Calculated properties

Compound & System & Functional & Remark & Result \\
\hline
free-standing (111) slab of monoclinic (P21/c) Hf0.5Zr0.5O2 with 5 cation layers & Hf and Zr on alternating planes, each surface covered with 4 HF per 49 Å² cell & one-shot HSE06 on r2SCAN+rVV10 orbitals and geometries & this method missed its lab check; sensitive to the arrangement of H; the k-mesh can miss a band edge & E_vac − E_VBM(bulk) on the side with the higher vacuum level 8.29 eV; bulk-based ionization potential (IP) of the surface with lower E_vac 8.24 eV \\
polar o-phase (Pca21) HfO2 (011) film with 8 layers of metal ions and vacuum on both sides & P ∥ c, 1 HF(ads) per face, 37 Å² cell & r2SCAN+rVV10 & not checked against measurements; it may have no barrier to the lower form; sensitive to the arrangement of H; only metastable; the k-mesh can miss a band edge & surface ionization energy at the positive end of the polarization 6.21 eV; ionization potential of the negatively polarized surface 8.47 eV; electron affinity (positive polarization face) 2.89 eV; χ (P⁻ surface) 5.15 eV; calculated energy gap (counting any surface states) 3.32 eV \\
unsupported monoclinic θ-Al2O3(010) film (C2/m, 7 cation layers) & 11.8 x 2.9 x 5.6 Å reference cell for hkl, uncovered surfaces & r2SCAN+rVV10 & the same calculation in HSE06 missed its lab check; it may have no barrier to the lower form; only metastable; the k-mesh can miss a band edge & ionisation energy from the bulk band edge (mean of both faces) 8.21 eV \\
free-standing brookite TiO2(210) slab with 4 cation layers & 9.2 x 5.4 x 5.1 Å reference cell for hkl, uncovered surfaces & one-shot HSE06 on r2SCAN+rVV10 orbitals and geometries & not checked against measurements; the k-mesh can miss a band edge & ionization energy averaged over both surfaces 8.25 eV \\